First-principles data

Task: estimate the GGA-PBEsol result for interstitial B at the (211) twin boundary in θ-CuAl2 (one solute atom per 0.74 nm²) (remark: not checked against measurements).
Answer: change in ideal work of separation per segregant atom, Rice-Wang thermodynamic model, segregant at its most favourable site on either fracture surface (negative if embrittling) 0.29 eV